## Cs2K3CuSb2 (#166), 121Sb Mössbauer parameters
r2SCAN+rVV10 results
isomer shift at Sb nuclei (InSb standard): 1.19 mm/s
nuclear quadrupole coupling constant of antimony: -1.04 mm/s
EFG Vzz (Sb): 2.36 ×10²¹ V/m²
EFG asymmetry parameter η at the Sb site: 0.00

## CaPd4Ge2 (#136)
r2SCAN meta-GGA results
elastic shear modulus: 39.1 GPa
elastic modulus: 107 GPa
ν: 0.36
density ρ: 8.44 g/cm³
bulk modulus B: 129 GPa
universal anisotropy index A^U: 0.57

## K3Sm2ErSe6 (#12)
r2SCAN+rVV10 results
hole effective mass along a: 0.51 m0
effective mass of holes in the b direction: 0.51 m0
hole effective mass mh* normal to the (001) plane: 2.9 m0

## V4Ru5Pd (#123)
r2SCAN meta-GGA results
volume magnetization μ0M: 0.083 T
P(EF): 27 %

## Ra2SrS3 (P-3m1)
r2SCAN+rVV10 results
⟨q_Bader⟩(Ra): 1.48 e
⟨q_Bader⟩(Sr): 1.54 e
⟨q_Bader⟩(S): -1.50 e

## Pd8AlSi2 (#12)
r2SCAN meta-GGA results
bulk modulus: 171 GPa

## TaW14Mo (Cmmm)
r2SCAN meta-GGA results
Mo quadrupolar coupling magnitude: 1.33 MHz
highest-frequency Mo NQR line: 0.394 MHz

## HfVFe4 (#216)
r2SCAN meta-GGA results
imaginary dielectric function ε2 (interband only) at 0.5 eV: 53
imaginary dielectric function ε2 (interband only) at 0.75 eV: 51
imaginary dielectric function ε2 (interband only) at 1 eV: 32
imaginary dielectric function ε2 (interband only) at 1.25 eV: 36
imaginary dielectric function ε2 (interband only) at 1.5 eV: 44
imaginary dielectric function ε2 (interband only) at 2 eV: 30